{"formula": "SnGe₃Si₆", "sg": "Imm2, #44", "case": "As atom occupying a Si lattice site (As_Si) (site 1 of 6), sublattice concentration 1/18", "xc": "DFT (PBEsol)", "calculated energy gap between occupied and unoccupied states [eV]": 0.000}
{"formula": "In4P3As", "sg": "Pm", "case": "Fe substituting for In (site 1 of 8), 1 in 16", "xc": "HISS", "calculated energy gap between occupied and unoccupied states [eV]": 0.929, "net spin magnetic moment per cell [μB]": 5, "highest spin moment of any atom [μB]": 3.881}
{"formula": "ReSTe", "sg": "F4̄3m, #216", "case": "Cu atom occupying a Re lattice site (Cu_Re), Cu doping level: 6.25%", "xc": "DFT (PBEsol)", "calculated energy gap between occupied and unoccupied states [eV]": 0.000}
{"formula": "melilite-type Ba₂FeGe₂O₇", "case": "Ga atom occupying a Ge lattice site (Ga_Ge), sublattice concentration 1/8", "xc": "HISS", "calculated energy gap between occupied and unoccupied states [eV]": 0.079, "net spin magnetic moment per cell [μB]": 17, "highest spin moment of any atom [μB]": 3.796}
{"formula": "Cd3Hg2Se5", "sg": "R3m", "xc": "BLYP+D3", "calculated energy gap between occupied and unoccupied states [eV]": 0.000}
{"formula": "InGa₆Sb₇", "sg": "Cm, #8", "xc": "r2SCAN meta-GGA", "calculated energy gap between occupied and unoccupied states [eV]": 0.096}
{"formula": "In₅GaPSb₅", "sg": "Cm, #8", "case": "neutral Sb vacancy (V_Sb) (site 2 of 5), 36-site supercell", "xc": "MS1", "calculated energy gap between occupied and unoccupied states [eV]": 0.000}
{"formula": "cubic BaZrO3", "sg": "Pm-3m", "case": "Gd substituting for Ba, 25% Gd", "xc": "RS-DDH", "calculated energy gap between occupied and unoccupied states [eV]": 0.000}